Computed values

## CaNp2Cl8 (space group C2/m, monoclinic)
r2SCAN+rVV10 results
hole density-of-states effective mass: 13 m0
valence-band effective DOS at 300 K: 1.2e+21 per cm³
separation of the two highest valence bands in the VBM spin channel: 0.00 eV

## Sc6SnP2S3 (space group C2/m, monoclinic)
r2SCAN meta-GGA results
EFG V_zz (Sn): 10.8 ×10²¹ V/m²
asymmetry parameter η of the Sn EFG tensor: 0.34
EFG V_zz (P): 0.35 ×10²¹ V/m²
asymmetry parameter η of the P EFG tensor: 0.26

## PbBiIO6 (space group P312)
r2SCAN meta-GGA results
ΔE_f: -0.77 eV per atom

## Zr3PdO (space group Cmcm, orthorhombic)
r2SCAN meta-GGA results
mean Bader atomic volume of zirconium: 16.2 Å^3
mean Bader atomic volume of palladium: 25.8 Å^3
mean Bader atomic volume of oxygen: 10.7 Å^3

## ThRh2B2C (space group I4/mmm)
r2SCAN meta-GGA results
6d-projected electron count per Th site in the occupied bands: 2.3
thorium 6d band centre (filled states only, Fermi level at zero): -3.52 eV
5f-projected electron count per Th site in the occupied bands: 0.6
thorium 5f band centre (filled states only, Fermi level at zero): -2.28 eV
4d-projected electron count per Rh site in the occupied bands: 8.2
rhodium 4d band centre (filled states only, Fermi level at zero): -3.05 eV

## BaCo2N2 (space group I4/mcm, tetragonal)
r2SCAN meta-GGA results
Pugh's ratio B/G: 2.93
compressional wave velocity: 4.74 km s⁻¹
shear wave velocity: 2.30 km s⁻¹
Debye sound velocity v_D: 2.58 km s⁻¹
Debye temperature (Θ_D): 302 K
minimal lattice thermal conductivity (k_min): 0.80 W/mK

## La3Ga4Si6 (space group P-3m1, trigonal)
r2SCAN meta-GGA results
imaginary dielectric function ε_2 (interband only) at 3 eV: 18
imaginary dielectric function ε_2 (interband only) at 5 eV: 8.4

## Nb2Rh4Zn3 (space group C2/m, monoclinic)
r2SCAN meta-GGA results
σ_abs/V for a small spherical nanoparticle in water at λ = 400–700 nm: 9.7 μm²/μm³
σ_abs/V for a small spherical nanoparticle in water at λ = 700–1350 nm: 3.5 μm²/μm³